the transition state of the gas-phase ligand exchange SiH3N(CH3)2 + AlI3 → SiH2IN(CH3)2 + AlHI2, singlet path by ωB97X-D3(BJ) -> d(Al–H) of the forming bond 1.64 Å, Mayer bond index for the forming Al-H bond 0.53